| Formula | Symmetry | Method | Mean electronic dielectric constant ε_∞ | Polarization-averaged long-wavelength refractive index | Lowest optical-branch frequency at the BZ center (negative for an imaginary mode) [cm-1] |
|---|---|---|---|---|---|
| CdO6Sn2Zn | R3, rhombohedral | GGA-PBE | 4.740 | 2.177 | 98.71 |